According to r2SCAN+rVV10 with HSE06 band edges, a BaWO₄ (001)/ZnCN₂ (100) stack has a valence-band edge of BaWO₄ above that of ZnCN₂ of -1.49 eV and a conduction-band edge of BaWO₄ above that of ZnCN₂ of -0.196 eV.